Computed values

When ScPd₆Ge₂ (P6̄2m) is calculated with r²SCAN, the electronic DOS in a window of about ±0.4 eV centered on the Fermi energy is 0.299 states/eV per atom, the G_VRH is 41.07 GPa, the modulus of elasticity (Hill average) is 112.9 GPa, the C11 is 224.6 GPa, the C12 is 151.4 GPa and the C13 is 121.8 GPa.
We ran optPBE-vdW on Pb₅SSe₂Te₂(010) (C2/m) (slab thickness = 8.8 Å) (remark: doubtful: it includes the strain energy of another functional's geometry) and found that its surface formation energy is 0.38 J/m^2.
We ran HSE06 on a neutral K vacancy (6-fold site) in K2SnSe3 (P-1) (36-atom cell, from the pure elements) and found that its E_form is 3.65 eV.
We ran HSE06 on YTaN₂O(110) (Pmc2₁) (slab thickness = 6.3 Å) and found that its EA is 3.49 eV.
We ran LDA on Cs₂SnZn₂Te₄ (C2/m) and found that its calculated lowest direct bandgap is 0.853 eV.
We ran HISS on the (110) surface of Hf4ZrC5 (I4/m) (15.5 Å film) and found that its vacuum work function is 4.04 eV.
When Sn substituting for Ti in TiAl2 (I41/amd) (1 in 8) is calculated with MS-PBEl, the electronic DOS in a window of about ±0.4 eV centered on the Fermi energy is 0.500 states/eV per atom.
When laurionite-type SrHOI is calculated with HSE06, the calculated band gap Eg is 4.80 eV.